Computed values

RbK₂Tl₂In₂I₇ in R3̄m was studied in HSE06, where its average volume per atom equals 45.7 Å³ per atom.
Within r2SCAN+rVV10, SnAs in Pbam is found to have an average volume per atom of 30.9 Å³ per atom.
ThTiO4 in I41/amd was studied in r²SCAN, where its average volume per atom equals 14.9 Å³ per atom.
AuGa₆Br₆Cl₅ in P1 was studied in rev-vdW-DF2, where its average volume per atom equals 28.8 Å³ per atom.